First-principles data

Within DD-RSH-CAM, CaOBr (C2/m) is found to have a theoretical band gap of 6.60 eV.
LaGa2Ge2 (I4/mmm) was studied in r2SCAN meta-GGA, where its theoretical band gap equals 0.00 eV.
Within HSE06 hybrid DFT, CuBiO$_4$ (Cmmm) ((001) biaxial strain, ε = +1%) is found to have a theoretical band gap of 0.00 eV.
high-temperature tetragonal niobium oxyphosphate was studied in DD-RSH-CAM, where its theoretical band gap equals 6.77 eV.
Zn$_3$CaGe (P4mm) was studied in HSE06 hybrid DFT, where its theoretical band gap equals 0.00 eV.
HgCd$_2$MgTe$_4$ (P$\bar{4}$2m) (pressure: 2 GPa) was studied in HSE06 hybrid DFT, where its theoretical band gap equals 1.57 eV.
Within evGW@r2SCAN, Hg2Mg4SeTe5 (P3m1) (+1.6% uniaxial strain along [11-20], other dimensions held) is found to have a theoretical band gap of 0.81 eV.
Within r2SCAN+rVV10, Al$_4$AsS$_3$ (I4/mmm) (+2.4% uniaxial deformation along [001]) is found to have a theoretical band gap of 0.00 eV.